First-principles data

- β-Al1.25In0.25Ga0.5O3/β-Al0.75In0.25GaO3 on β-AlIn0.25Ga0.75O3(010): a dielectric-dependent hybrid+SOC electron barrier from the first layer into the second -0.244 eV, calculated first layer's gap 5.976 eV, calculated second layer's gap 5.578 eV
- Al0.3125Ga0.6875Sb–Al0.0625Ga0.9375Sb heterointerface on GaSb(001): HSE06+SOC electron barrier from the first layer into the second -0.237 eV, hole barrier from the first layer into the second -0.107 eV, calculated first layer's gap 0.984 eV, calculated second layer's gap 0.640 eV
- AlAs0.9375P0.0625–In0.1875Al0.8125As heterointerface on GaAs(001): HSE06+SOC electron barrier from the first layer into the second 0.071 eV, hole barrier from the first layer into the second -0.210 eV, calculated first layer's gap 1.987 eV, calculated second layer's gap 1.848 eV
- SrZrO3–La0.5Bi0.5InO3 heterointerface on KTaO3(001): a dielectric-dependent hybrid+SOC (remark: this method failed a lab check: barrier for electrons) electron barrier from the first layer into the second -0.594 eV